First-principles data

formula & symmetry & case & functional & result \\
\hline
SnAu4Ag2Ca & No. 166 & - & r2SCAN & imaginary part of the interband dielectric function at 0.5 eV 44; imaginary part of the interband dielectric function at 0.75 eV 61; imaginary part of the interband dielectric function at 1 eV 61; imaginary part of the interband dielectric function at 1.25 eV 48; imaginary part of the interband dielectric function at 1.5 eV 39; imaginary part of the interband dielectric function at 2 eV 21 \\
VLi2NaF6 & No. 146 & - & HSE06 & calculated direct gap Eg^dir 3.75 eV \\
WScF6 & No. 148 & - & HSE06 & calculated direct gap Eg^dir 3.79 eV \\
Fr2Pu3S6 & C2/m & - & r2SCAN+rVV10 & unscreened plasma frequency 0.33 eV; Fermi velocity vF (rms) 0.60 ×10⁵ m/s; product of electrical resistivity ρ and carrier mean free path λ 331 ×10⁻¹⁶ Ω m²; lowest plasma frequency ωp 0.05 eV; highest plasma frequency ωp in any direction 0.46 eV; resistivity–mean free path product along the best axis 194 ×10⁻¹⁶ Ω m² \\
RhPd2Se6 & No. 12 & - & r2SCAN+rVV10 & zz component of the Rh electric-field-gradient tensor in its principal axis system 5.13 ×10²¹ V/m²; electric field gradient asymmetry η at the rhodium nucleus 0.24 \\
ZnRh3La2P4 & No. 115 & - & r2SCAN & mean atomic volume 17 Å³ per atom \\
La6SbAs3Se2 & C2/m & - & r2SCAN+rVV10 & zz component of the Sb electric-field-gradient tensor in its principal axis system -1.64 ×10²¹ V/m²; electric field gradient asymmetry η at the antimony nucleus 0.05; magnitude of the Sb quadrupole coupling constant 21.5 MHz; highest Sb NQR frequency 6.46 MHz \\
TlPmS2O8 & No. 12 & - & r2SCAN & average Tl Bader charge 0.90 e; average Pm Bader charge 2.39 e; average S Bader charge 4.10 e; average O Bader charge -1.44 e \\
Al3Zn4AgLa2 & No. 115 & - & r2SCAN & real part of the dielectric function at 633 nm -2.9; optical dielectric constant (imaginary part, 633 nm) 23 \\
LaNpO4(OH)2 & P-1 & 237Np Mössbauer spectrum & r2SCAN & isomeric shift of Np referred to NpAl2 -80 mm/s; quadrupolar coupling constant at the Np nucleus -127.72 mm/s; zz component of the Np electric-field-gradient tensor in its principal axis system -65.3 ×10²¹ V/m²; electric field gradient asymmetry η at the neptunium nucleus 0.37 \\
AgRu2La3 & No. 123 & - & r2SCAN & first-neighbor distance r(La–Ru) 3.00 angstrom; first-neighbor distance r(La–Ag) 3.36 angstrom \\
Cu2TbLiP2 & No. 164 & - & r2SCAN & L* value 71; CIE 1976 a* coordinate 2; yellowness (b*) 0.00; C* value in CIELAB color space 2 \\
Zn2MnS3 & Cc & - & HSE06 & calculated direct gap Eg^dir 3.46 eV \\
Zn4AuBa5 & No. 123 & - & r2SCAN & unscreened intraband plasma energy 4.27 eV; minimum unscreened ħω_p over polarizations 3.97 eV; lowest plasmon energy ħω_pl 8.56 eV; −Re(ε)/Im(ε) at a wavelength of 633 nm 0.23; absorptance averaged over the solar spectrum in the opaque limit 37 %; VLT (10 nm film) 37 % \\
MgFeTiP3O12 & No. 161 & - & r2SCAN+U shifted to the HSE06 gap & long-wavelength refractive index 1.78; ε_inf 3.17; index of refraction at 589 nm 1.82; static electronic birefringence 0.003; birefringence Δn at 589 nm 0.009; Abbe number Vd 25 \\
Mo2Tl3KO8 & No. 164 & - & r2SCAN & enthalpy of formation -1.8 eV/atom \\
ZrSrN2 & No. 166 & - & r2SCAN shifted to the HSE06 gap & calculated E_onset − Eg 0.56 eV; absorption threshold for vertical transitions at α = 10 μm⁻¹ 1.92 eV; α_direct at λ = 589 nm 15 per μm; ideal PCE at 0.5 μm absorber thickness (direct transitions only) 16.9 % \\
AlGeSe3 & No. 162 & - & r2SCAN+rVV10 & 3p-projected electron count per Al site in the occupied bands 1.7; 4s-projected electron count per Ge site in the occupied bands 1.3; normalized first moment of the occupied Ge 4s projected density of states about the VBM -9.08 eV; 4p-projected electron count per Ge site in the occupied bands 2.4; 4p-projected electron count per Se site in the occupied bands 4.4; normalized first moment of the occupied Se 4p projected density of states about the VBM -2.47 eV \\
ZnMn4Se8 & F-43m & - & r2SCAN & compression modulus 51 GPa \\
Ba2MgPuO6 & Fm-3m & - & r2SCAN & conduction-band density-of-states effective mass 22 mₑ; effective conduction band density of states (300 K) 2.5e+21 cm^-3; energy of the next same-spin conduction band above the lowest conduction band 0.00 eV; hole effective mass 3.6 mₑ; density of states effective mass of holes 4.1 mₑ; effective density of states at the valence band edge at 300 K 2.1e+20 cm^-3 \\
Na2AlCO7P & No. 11 & - & r2SCAN & average Na Bader charge 0.90 e; average Al Bader charge 2.61 e; average C Bader charge 2.38 e; average P Bader charge 3.90 e; average O Bader charge -1.53 e \\
Sn2CoMg8 & No. 12 & - & r2SCAN & average Mg Bader charge 1.39 e; average Co Bader charge -5.09 e; average Sn Bader charge -3.00 e \\
Pa2LiNa3S6 & No. 12 & - & r2SCAN shifted to the HSE06 gap & long-wavelength refractive index 2.17; ε_inf 4.69; index of refraction at 589 nm 2.34; static electronic birefringence 0.120; birefringence Δn at 589 nm 0.176; absorption threshold for vertical transitions at α = 1 μm⁻¹ 2.17 eV \\
Heusler MnCo2Sb & No. 225 & - & r2SCAN & mean atoms-in-molecules (AIM) basin volume for Co 12.3 Å3; mean atoms-in-molecules (AIM) basin volume for Mn 10.8 Å3; mean atoms-in-molecules (AIM) basin volume for Sb 17.8 Å3 \\
BiInAg & No. 216 & - & r2SCAN+rVV10 & DOS-weighted average of E − EF over occupied Bi 6s states -10.98 eV; 6p-projected electron count per Bi site in the occupied bands 3.3; DOS-weighted average of E − EF over occupied Bi 6p states -3.04 eV \\
SnTl5Ca6 & No. 65 & - & r2SCAN & mean atoms-in-molecules (AIM) basin volume for Ca 15.6 Å3; mean atoms-in-molecules (AIM) basin volume for Tl 41.1 Å3; mean atoms-in-molecules (AIM) basin volume for Sn 45.1 Å3 \\
Hf2GeC & No. 194 & - & r2SCAN & zz component of the Hf electric-field-gradient tensor in its principal axis system 3.38 ×10²¹ V/m²; electric field gradient asymmetry η at the hafnium nucleus 0.00; magnitude of the Hf quadrupole coupling constant 276 MHz; highest Hf NQR frequency 59.1 MHz; zz component of the Ge electric-field-gradient tensor in its principal axis system -20.1 ×10²¹ V/m²; electric field gradient asymmetry η at the germanium nucleus 0.00 \\
AmBrCl2 & Pm & - & r2SCAN+rVV10 shifted to the HSE06 gap & calculated E_onset − Eg 0.01 eV; absorption threshold for vertical transitions at α = 10 μm⁻¹ 2.51 eV; α_direct at λ = 589 nm 0.00 per μm; ideal PCE at 0.5 μm absorber thickness (direct transitions only) 12.1 % \\
Al3Ni4Zr2 & No. 64 & - & r2SCAN & reflectance (λ = 450 nm) 49 %; reflectance (λ = 550 nm) 54 %; reflectance (λ = 633 nm) 58 %; reflectance (λ = 650 nm) 58 % \\
VTaSi4 & No. 3 & - & r2SCAN & resistivity × MFP, worst axis 24.0 ×10⁻¹⁶ Ω m² \\
V4Pt2CN & P-3m1 & - & r2SCAN & unscreened plasma frequency 4.50 eV; Fermi velocity vF (rms) 3.80 ×10⁵ m/s; product of electrical resistivity ρ and carrier mean free path λ 9.87 ×10⁻¹⁶ Ω m²; lowest plasma frequency ωp 2.67 eV; highest plasma frequency ωp in any direction 5.18 eV; resistivity–mean free path product along the best axis 7.60 ×10⁻¹⁶ Ω m² \\
MnLuF7 & No. 11 & - & r2SCAN+U & conduction-band density-of-states effective mass 8.2 mₑ; effective conduction band density of states (300 K) 5.9e+20 cm^-3; energy of the next same-spin conduction band above the lowest conduction band 0.00 eV; hole effective mass 14 mₑ; density of states effective mass of holes 9.4 mₑ; effective density of states at the valence band edge at 300 K 7.2e+20 cm^-3 \\